cubic Sc2TcNi (space group Fm-3m) by r²SCAN+rVV10 => density ρ 6.42 g/cm^3, signed distance to the hull of all other phases (positive above) 53 meV/atom, atomization energy per atom 5.30 eV atom⁻¹, DOS at E_F 0.58 per eV per atom
triclinic Ca2TiSnSi2O10 (space group P-1) by HSE06 hybrid DFT (remark: without LO-TO splitting) => top zone-centre optical mode 986 cm-1
tetragonal LiCrN2(112) surface (space group I-42d) by r2SCAN meta-GGA => specific surface energy 1.2 J/m²
CAsOF7 (space group Cm) by r²SCAN+D4 => magnetic moment 0.0 μB per atom
rhombohedral Tl3GeTe3 (space group R-3) by r²SCAN+rVV10 => calculated bandgap 0.7 eV
tetragonal Nb5GeSb2(100) surface (space group I4/mcm) by r²SCAN+rVV10 => WF 4.2 eV
orthorhombic Sr3Cu2O6 (space group Cmmm) by r²SCAN with independent particles and HSE06's gap, where absorption reaches 1 per μm (remark: by direct transitions alone, 0.37 eV above the indirect gap) => absorption onset (α = 1 μm⁻¹) 2.16 eV
tetragonal VSiO(PO4)2 (space group P4/ncc) by r²SCAN+U => shear modulus μ 48 GPa, Young's modulus 99 GPa